Computed values

When SmRhSi3 (samarium rhodium silicide) (space group I4mm, no. 107) is calculated with r²SCAN, the ε″ (interband, 0.5 eV) is 34, the ε″ (interband, 0.75 eV) is 38, the ε″ (interband, 1 eV) is 30, the ε″ (interband, 1.25 eV) is 28, the ε″ (interband, 1.5 eV) is 32 and the ε″ (interband, 2 eV) is 23. We ran r²SCAN on Pd3Au4Al4 intermetallic (space group Immm, no. 71) and found that its ε″ (interband, 0.5 eV) is 63, its ε″ (interband, 0.75 eV) is 47, its ε″ (interband, 1 eV) is 38, its ε″ (interband, 1.25 eV) is 29, its ε″ (interband, 1.5 eV) is 20 and its ε″ (interband, 2 eV) is 18. When Sc11Ir4Al9 intermetallic (space group Cmmm, no. 65) is calculated with r²SCAN, the ε″ (interband, 3 eV) is 14 and the ε″ (interband, 5 eV) is 9.7. We ran r²SCAN on Ca2Cu4Zn3Ga intermetallic (space group P-4m2, no. 115) and found that its ε″ (interband, 0.5 eV) is 108, its ε″ (interband, 0.75 eV) is 73, its ε″ (interband, 1 eV) is 41, its ε″ (interband, 1.25 eV) is 29, its ε″ (interband, 1.5 eV) is 21 and its ε″ (interband, 2 eV) is 8.9. We ran r²SCAN on AcCmN2 (space group R-3m, no. 166) and found that its ε″ (interband, 3 eV) is 4.2 and its ε″ (interband, 5 eV) is 5.4. When Sc2CuAs (space group P21/m) is calculated with r²SCAN, the ε″ (interband, 0.5 eV) is 45, the ε″ (interband, 0.75 eV) is 21, the ε″ (interband, 1 eV) is 14, the ε″ (interband, 1.25 eV) is 12, the ε″ (interband, 1.5 eV) is 14 and the ε″ (interband, 2 eV) is 10. When LaNi3Au2 (space group P6/mmm) is calculated with r²SCAN, the ε″ (interband, 0.5 eV) is 52, the ε″ (interband, 0.75 eV) is 61, the ε″ (interband, 1 eV) is 43, the ε″ (interband, 1.25 eV) is 35, the ε″ (interband, 1.5 eV) is 25 and the ε″ (interband, 2 eV) is 21. When ordered Ti2Ga0.5Al2.5 (space group P4/m, no. 83) is calculated with r²SCAN, the ε″ (interband, 0.5 eV) is 61, the ε″ (interband, 0.75 eV) is 44, the ε″ (interband, 1 eV) is 36, the ε″ (interband, 1.25 eV) is 28, the ε″ (interband, 1.5 eV) is 25 and the ε″ (interband, 2 eV) is 19. We ran r²SCAN on Gd2Co7 intermetallic (space group R-3m, no. 166) and found that its ε″ (interband, 0.5 eV) is 79, its ε″ (interband, 0.75 eV) is 57, its ε″ (interband, 1 eV) is 45, its ε″ (interband, 1.25 eV) is 34, its ε″ (interband, 1.5 eV) is 30 and its ε″ (interband, 2 eV) is 24. We ran r2SCAN+rVV10 on Bi (space group I4/mmm, no. 139) and found that its ε″ (interband, 0.5 eV) is 59, its ε″ (interband, 0.75 eV) is 25, its ε″ (interband, 1 eV) is 22, its ε″ (interband, 1.25 eV) is 12, its ε″ (interband, 1.5 eV) is 7.7 and its ε″ (interband, 2 eV) is 8.5. We ran r²SCAN on Mn4InGaC2 (manganese indium gallium carbide) (space group P-6m2, no. 187) and found that its ε″ (interband, 0.5 eV) is 45, its ε″ (interband, 0.75 eV) is 29, its ε″ (interband, 1 eV) is 27, its ε″ (interband, 1.25 eV) is 30, its ε″ (interband, 1.5 eV) is 31 and its ε″ (interband, 2 eV) is 24. When V3W4Cr intermetallic (space group P4/mmm, no. 123) is calculated with r²SCAN, the ε″ (interband, 3 eV) is 21 and the ε″ (interband, 5 eV) is 24. When Ta7Ir6 intermetallic (space group R-3m, no. 166) is calculated with r²SCAN, the ε″ (interband, 0.5 eV) is 106, the ε″ (interband, 0.75 eV) is 75, the ε″ (interband, 1 eV) is 43, the ε″ (interband, 1.25 eV) is 32, the ε″ (interband, 1.5 eV) is 30 and the ε″ (interband, 2 eV) is 26. When Pt12Ga3Sn intermetallic (space group P4/mmm, no. 123) is calculated with r²SCAN, the ε″ (interband, 0.5 eV) is 17, the ε″ (interband, 0.75 eV) is 18, the ε″ (interband, 1 eV) is 27, the ε″ (interband, 1.25 eV) is 30, the ε″ (interband, 1.5 eV) is 32 and the ε″ (interband, 2 eV) is 47. We ran r2SCAN+rVV10 on BiTiS2 (bismuth titanium sulfide) (space group P3m1, no. 156) and found that its ε″ (interband, 3 eV) is 8.8 and its ε″ (interband, 5 eV) is 7.6. When Ca5Ag2Sn intermetallic (space group I4/mcm, no. 140) is calculated with r²SCAN, the ε″ (interband, 0.5 eV) is 94, the ε″ (interband, 0.75 eV) is 49, the ε″ (interband, 1 eV) is 21, the ε″ (interband, 1.25 eV) is 14, the ε″ (interband, 1.5 eV) is 15 and the ε″ (interband, 2 eV) is 13. We ran r²SCAN on TaNb6W intermetallic (space group P4/mmm, no. 123) and found that its ε″ (interband, 0.5 eV) is 35, its ε″ (interband, 0.75 eV) is 11, its ε″ (interband, 1 eV) is 8.5, its ε″ (interband, 1.25 eV) is 10, its ε″ (interband, 1.5 eV) is 13 and its ε″ (interband, 2 eV) is 19. When Mg8In5Sn (space group I-4) is calculated with r²SCAN, the ε″ (interband, 3 eV) is 6.6 and the ε″ (interband, 5 eV) is 1.5. When Ni2RhPd (space group Pmmm) is calculated with r²SCAN, the ε″ (interband, 0.5 eV) is 88, the ε″ (interband, 0.75 eV) is 81, the ε″ (interband, 1 eV) is 53, the ε″ (interband, 1.25 eV) is 41, the ε″ (interband, 1.5 eV) is 37 and the ε″ (interband, 2 eV) is 23. We ran r²SCAN on Nb2RhAu (space group P4/mmm) and found that its ε″ (interband, 3 eV) is 18 and its ε″ (interband, 5 eV) is 9.8. We ran r²SCAN on Pd4Ag3Sb (space group I4/mmm) and found that its ε″ (interband, 0.5 eV) is 36, its ε″ (interband, 0.75 eV) is 32, its ε″ (interband, 1 eV) is 34, its ε″ (interband, 1.25 eV) is 22, its ε″ (interband, 1.5 eV) is 19 and its ε″ (interband, 2 eV) is 15. We ran r²SCAN on Mn3Fe intermetallic (space group I4/mmm, no. 139) and found that its ε″ (interband, 0.5 eV) is 36, its ε″ (interband, 0.75 eV) is 39, its ε″ (interband, 1 eV) is 35, its ε″ (interband, 1.25 eV) is 32, its ε″ (interband, 1.5 eV) is 33 and its ε″ (interband, 2 eV) is 25. We ran r²SCAN on SrAuAl4 intermetallic (space group Cmcm, no. 63) and found that its ε″ (interband, 3 eV) is 16 and its ε″ (interband, 5 eV) is 4.9. We ran r²SCAN on Sn (space group Fm-3m) and found that its ε″ (interband, 0.5 eV) is 2.4, its ε″ (interband, 0.75 eV) is 41, its ε″ (interband, 1 eV) is 31, its ε″ (interband, 1.25 eV) is 24, its ε″ (interband, 1.5 eV) is 21 and its ε″ (interband, 2 eV) is 42. When NdFe2Si2 (space group I4/mmm) is calculated with r²SCAN, the ε″ (interband, 3 eV) is 11 and the ε″ (interband, 5 eV) is 8.0. We ran r²SCAN on Ba3Rh2In4 intermetallic (space group C2/m, no. 12) and found that its ε″ (interband, 3 eV) is 7.8 and its ε″ (interband, 5 eV) is 5.1. When Sr2InSbP (space group P21/m) is calculated with r2SCAN+rVV10, the ε″ (interband, 3 eV) is 11 and the ε″ (interband, 5 eV) is 7.2. When Y3ScZn4 (space group R-3m) is calculated with r²SCAN, the ε″ (interband, 0.5 eV) is 15, the ε″ (interband, 0.75 eV) is 7.9, the ε″ (interband, 1 eV) is 12, the ε″ (interband, 1.25 eV) is 17, the ε″ (interband, 1.5 eV) is 19 and the ε″ (interband, 2 eV) is 17. We ran r²SCAN on Ni5Pt intermetallic (space group P-62m, no. 189) and found that its ε″ (interband, 3 eV) is 11 and its ε″ (interband, 5 eV) is 5.7. We ran r²SCAN on Y2Mg15Zn2 intermetallic (space group R-3m, no. 166) and found that its ε″ (interband, 3 eV) is 8.0 and its ε″ (interband, 5 eV) is 1.6. We ran r²SCAN on Zr2Ni2Si (zirconium nickel silicide) (space group C2/c, no. 15) and found that its ε″ (interband, 0.5 eV) is 91, its ε″ (interband, 0.75 eV) is 55, its ε″ (interband, 1 eV) is 40, its ε″ (interband, 1.25 eV) is 31, its ε″ (interband, 1.5 eV) is 27 and its ε″ (interband, 2 eV) is 16. When Ca2Pd3CuSi4 (calcium palladium copper silicide) (space group P-4m2, no. 115) is calculated with r²SCAN, the ε″ (interband, 0.5 eV) is 69, the ε″ (interband, 0.75 eV) is 46, the ε″ (interband, 1 eV) is 30, the ε″ (interband, 1.25 eV) is 24, the ε″ (interband, 1.5 eV) is 16 and the ε″ (interband, 2 eV) is 10.